DFT results

ZnInGaSe$_{4}$ [I$\bar{4}$, tetragonal]; r2SCAN meta-GGA; density: 5.15 g/cm³; cohesive energy: 3.17 eV/atom
LuIn$_{2}$ [P6/mmm, hexagonal]; GGA-PBEsol; logarithmic mean energy of the phonons that couple: 7.9 meV; London penetration depth without defects: 48 nm; coherence length without defects: 2087 nm; product of λ and the phonons' mean square energy: 44 meV²
CsTaO2F2 [P-62m]; r2SCAN meta-GGA; formation energy: -3.27 eV per atom
kyawthuite (bismuth antimonate); HSE06 hybrid DFT; computed band gap: 4.30 eV
Pd$_{4}$HgIn$_{3}$ [P4/mmm, tetragonal], wavelength: 800, thickness: 10; GGA-PBEsol; least plasma energy over polarisations: 6.33 eV; reflectance at 800 nm: 88 %; plasmonic quality −ε1/ε2 at 800 nm: 3.64; lightness L*: 71; redness a*: 7; yellowness b*: 0.00
CaYO(BO$_{3}$) [Pnma, orthorhombic]; r2SCAN meta-GGA; net magnetic moment: 0.00 μB per atom
YRu$_{2}$OsB$_{2}$ [Cmmm, orthorhombic]; r2SCAN meta-GGA; width of the hyperbolic range of photon energy: 0.00 eV; chroma C*: 11; lightness L*: 73; redness a*: 11; yellowness b*: 2; least plasma energy over polarisations: 3.77 eV
Cs$_{2}$NbO$_{3}$F [Cm, monoclinic]; GW (G₀W₀@r2SCAN); computed band gap: 4.41 eV
LaAgCdP$_{2}$ [P3m1, trigonal]; r2SCAN meta-GGA; electronic permittivity: 13.29
Mg3WO6 [R3]; r2SCAN meta-GGA; volume: 10.5 Å³ per atom
ScAs$_{2}$P$_{3}$ [P2$_{1}$/m, monoclinic], gap: G0W0, wavelength: 1064, thickness: 500; an independent-particle absorption spectrum (r2SCAN, shifted to G0W0's gap); computed height of the onset of absorption above the band gap: 0.60 eV; absorption coefficient at 1064 nm: 1.25 per μm; refractive index at 1064 nm: 4.19; birefringence at 1064 nm: 0.573
Cs$_{2}$AlAs$_{3}$O$_{12}$ [R$\bar{3}$m, rhombohedral]; r2SCAN meta-GGA; density: 5.14 g/cm³; energy above competing phases: 312 meV/atom; cohesive energy: 4.00 eV/atom; states at Fermi level: 0.47 per eV per atom
strontium uranate [Cmmm, orthorhombic]; r2SCAN meta-GGA; net magnetic moment: 0.00 μB per atom
KAg$_{2}$PS$_{4}$ [I$\bar{4}$2m, tetragonal]; r2SCAN meta-GGA; static dielectric constant: 9.4
TlSeH [P2$_{1}$/m, monoclinic]; G₀W₀@r2SCAN (with r2SCAN's spin-orbit coupling added); computed least direct gap by G0W0 with spin-orbit coupling: 1.82 eV; computed excess of the least direct gap over the band gap by G0W0 with spin-orbit coupling: 0.12 eV
KLiHfTe$_{3}$ [P2$_{1}$/m, monoclinic]; r2SCAN meta-GGA; density: 5.26 g/cm³; energy above competing phases: -5 meV/atom; cohesive energy: 3.75 eV/atom